Calculated properties

Compound	Space group	Case	Method	Remark	Average volume per atom [Å³ per atom]
TaAu<sub>2</sub>Al	P6<sub>3</sub>/mmc, #194	-	r²SCAN+SOC	-	17.4
Sn<sub>2</sub>PbSiO<sub>8</sub>	Cmmm, #65	-	PBEsol	-	11.4
ZnHfBi	P4/nmm, #129	-	r²SCAN	-	22.3
BaCaZn2Sn2	P-3m1	-	PET-OMat-S (machine-learned potential)	doubtful: it relaxed to a cell whose proportions differ from the given one's by over 8%	28.0
Hf<sub>2</sub>RhAu<sub>3</sub>	P4mm, #99	-	r²SCAN	-	17.8
LaY3	Pm-3m	-	PET-OMAD-S (machine-learned potential)	-	31.9
CdZn3SeS2Te	Cm	-	r²SCANh	-	23.9
VW<sub>2</sub>Mo<sub>5</sub>	I4/mmm, #139	-	HSE06	-	15.2
CoNiZnSi	F-43m, #216	-	r²SCAN	doubtful	11.1
Sr<sub>3</sub>PtO<sub>4</sub>	I4/mmm, #139	-	PBEsol	-	15.4
RuRhGa<sub>2</sub>	Fm-3m, #225	-	HISS	-	13.2
BaAsF	Cmcm	-2% biaxial strain in the (001) plane	rev-vdW-DF2	-	23.4
InGaSbAs	P4/nmm	-	HISS	-	23.6
Ti<sub>2</sub>IrRh<sub>3</sub>Sn<sub>2</sub>	C222, #21	-	r²SCAN	-	15.6
Ca2Co3Au	R-3m	-	PET-OMat-S (machine-learned potential)	-	17.0
Cd<sub>4</sub>HgSSe<sub>4</sub>	R3m, #160	(0001) in-plane biaxial strain of +1.6%	SOGGA	-	27.8